Simulation summary

Task: estimate the r2SCAN+rVV10 result for Na2HfS3 (sodium hafnium sulfide) [C2/m].
Answer: net spin moment 0.0 μB/atom